First-principles data

## NH2/CoSi2(111) adlayer system with Si termination, 1.12 nm² cell
r2SCAN+rVV10//rev-vdW-DF2 results
remark: not checked against measurements
mean formation energy per adsorbate (0.9 per nm², against NH3(g) and H2(g)): -1.07 eV
mean formation energy per adsorbate (3.6 per nm², against NH3(g) and H2(g)): -0.94 eV
mean formation energy per adsorbate (5.4 per nm², against NH3(g) and H2(g)): -0.88 eV
mean formation energy per adsorbate (8.1 per nm², against NH3(g) and H2(g)): -0.82 eV

## an adlayer of atomic Mo on Si-terminated tetragonal MoSi2(112), 1.24 nm² cell
rev-vdW-DF2 results
remark: not checked against measurements
mean formation energy per adsorbate (0.8 per nm², against Mo(s)): 0.70 eV
mean formation energy per adsorbate (3.2 per nm², against Mo(s)): 0.60 eV
mean formation energy per adsorbate (4.8 per nm², against Mo(s)): 0.57 eV
mean formation energy per adsorbate (6.5 per nm², against Mo(s)): 0.58 eV
mean formation energy per adsorbate (17.7 per nm², against Mo(s)): 0.58 eV
mean formation energy per adsorbate (19.4 per nm², against Mo(s)): 0.59 eV

## surface-bound N(CH3)2 on the (110) facet of molybdenum, 1.12 nm² cell
optB88-vdW//rev-vdW-DF2 results
mean formation energy per adsorbate (0.9 per nm², against CH4(g), NH3(g) and H2(g)): 0.49 eV
mean formation energy per adsorbate (1.8 per nm², against CH4(g), NH3(g) and H2(g)): 0.49 eV
mean formation energy per adsorbate (2.7 per nm², against CH4(g), NH3(g) and H2(g)): 0.50 eV
mean formation energy per adsorbate (3.6 per nm², against CH4(g), NH3(g) and H2(g)): 0.50 eV
mean formation energy per adsorbate (4.5 per nm², against CH4(g), NH3(g) and H2(g)): 0.71 eV
mean formation energy per adsorbate (5.3 per nm², against CH4(g), NH3(g) and H2(g)): 0.83 eV

## surface-bound SiH on the (111) facet of iridium, 1.03 nm² cell
RPBE//rev-vdW-DF2 results
mean formation energy per adsorbate (1.0 per nm², against SiH4(g) and H2(g)): -1.68 eV
mean formation energy per adsorbate (3.9 per nm², against SiH4(g) and H2(g)): -1.59 eV
mean formation energy per adsorbate (5.8 per nm², against SiH4(g) and H2(g)): -1.49 eV
mean formation energy per adsorbate (7.8 per nm², against SiH4(g) and H2(g)): -1.39 eV
mean formation energy per adsorbate (9.7 per nm², against SiH4(g) and H2(g)): -1.19 eV
mean formation energy per adsorbate (10.7 per nm², against SiH4(g) and H2(g)): -1.07 eV